Calculated properties

Task: estimate the r²SCAN result for SmAlH6 (R-3m).
Answer: ΔEf -0.32 eV/atom

Task: estimate the r²SCAN result for HgAl4As4S (R3m).
Answer: ΔEf -0.58 eV/atom

Q: What does SCAN give for InCuGaF6 (P312) (remark: doubtful: it includes the strain energy of another functional's geometry)?
A: The ΔEf is -2.20 eV/atom.

Task: estimate the RPA@PBEsol result for Fe6BP2 (P-62m) (spins ferromagnetic) (remark: doubtful: it includes the strain energy of another functional's geometry).
Answer: ΔEf -0.33 eV/atom

Task: estimate the optB88-vdW result for U3Si2Ge2 (I4/mmm) (remark: doubtful: it includes the strain energy of another functional's geometry).
Answer: ΔEf -0.12 eV/atom

Task: estimate the r²SCAN result for InSnAs (I4mm).
Answer: ΔEf 0.13 eV/atom

Task: estimate the vdW-DF2 result for Co3Cu3Bi2 (Amm2) (remark: doubtful: it includes the strain energy of another functional's geometry).
Answer: ΔEf 0.58 eV/atom

Q: What does HSE06 give for Ni9AuSn2 (P-3m1) (remark: doubtful: it includes the strain energy of another functional's geometry)?
A: The ΔEf is 0.02 eV/atom.

Q: What does MACE-MPA-0+D3(BJ) (machine-learned potential) give for SnGa4Te7 (Pc)?
A: The ΔEf is -0.27 eV/atom.

Q: What does MACE-MPA-0 (machine-learned potential) give for MnRu2Co3 (C2/m)?
A: The ΔEf is 0.14 eV/atom.

Task: estimate the GGA-PBEsol result for Ta3MnFe2 (P4/mmm).
Answer: ΔEf -0.21 eV/atom

Q: What does SevenNet-0 (machine-learned potential) give for MgTiSi2O7 (C2)?
A: The ΔEf is -2.89 eV/atom.

Q: What does MACE-MPA-0 (machine-learned potential) give for Ca2RhO4 (I4/mmm)?
A: The ΔEf is -2.08 eV/atom.

Task: estimate the RPA@r2SCAN result for rock salt mercuric oxide (Fm-3m) (remark: doubtful: it includes the strain energy of another functional's geometry).
Answer: ΔEf -0.27 eV/atom
When HgO (yellow, orthorhombic, Pnma) is measured, the formation enthalpy is -90.83 kJ/mol (298 K).

Task: estimate the LDA result for PbSi2C2 (R3m) (remark: doubtful: it includes the strain energy of another functional's geometry).
Answer: ΔEf 0.52 eV/atom

Task: estimate the r2SCAN+D3(BJ) result for Ba4SbTe2Br (I4/mmm) (remark: doubtful: it includes the strain energy of another functional's geometry).
Answer: ΔEf -2.00 eV/atom